With DFT (r2SCAN), we obtain for the (010) V3NbC2 surface (Imma) a WF of 3.49 eV.
Calculations on the (010) Hf3O3N2 surface (Cmcm) with DFT (r2SCAN) yield a surface energy per unit area of 1.29 J m-2.
Calculations on the point defect V_O^{0} in Nb3TiO6 (R-3) with r2SCAN+U yield a total magnetic moment change ΔM upon vacancy formation of 0.00 Bohr magnetons.
Calculations on NaSrTa2O6 (Cmmm) with DFT (r2SCAN) yield a crystallographic density Dx of 7.49 g/cm3, an energy relative to competing phases of 12 meV atom⁻¹, an E_coh of 6.62 eV/atom and a total density of states (TDOS) at EF of 0.18 per eV per atom.
With DFT (r2SCAN), we obtain for AlPt2Ac (P6_3/mmc) a calculated bandgap of 0.00 eV.
Calculations on ReTa8Ga7F48 (P1) with hybrid DFT (HSE06) yield a calculated bandgap of 2.47 eV.
Calculations on InBi3S6 (R3m) with hybrid DFT (HSE06) yield a calculated smallest direct band-gap energy Eg,dir of 1.34 eV and a calculated band gap in the presence of spin-orbit coupling of 0.71 eV.
Calculations on HfCa2O4 (Pbam) with the study of doping limits (r2SCAN, against HSE06's band edges) yield an EC − EF at the n-type doping limit of 0.253 eV and a p-type doping limit above the VBM of 1.47 eV.
With HSE06 (on a learned potential's structures, which DFT didn't relax again where its forces were small, with any size correction from that potential's own relaxations, and in HSE06's lattice), we obtain for HfGeO4 (I4_1/a) (ion: Cu, by: interstitial, directions: 3) a HSE06-calculated migration energy Em for 3D diffusion of Cu_i of 1.68 eV.
With r2SCAN+rVV10, we obtain for the (110) SbTeSe3 surface (P2_1/m) (remark: perhaps lowered by a distortion) a surface energy per unit area of 0.16 J m-2.
With hybrid DFT (HSE06), we obtain for α-VAg3O4 a calculated smallest direct band-gap energy Eg,dir of 2.45 eV and a calculated band gap in the presence of spin-orbit coupling of 2.03 eV.
Calculations on In7YLa24O48 (Cm) with r2SCANh yield a calculated bandgap of 4.15 eV.
Calculations on LiGd (P4/nmm) with DFT (r2SCAN) yield a shear modulus of elasticity of 15 GPa and an elastic modulus (E) of 39 GPa.
With DFT (r2SCAN), we obtain for Ba4NaB3N6 (Im-3m) (remark: without LO-TO splitting) a highest-frequency Γ mode without LO–TO splitting of 1655 cm^-1.
With RPBE, we obtain for the (001) surface of Gd3AlO (P4/mbm) a RPBE ΔE_ads(*H) of -0.92 eV.
Calculations on the (110) Pt10Mg5Si16 surface (F-43m) with DFT (r2SCAN) yield a surface energy per unit area of 1.17 J m-2.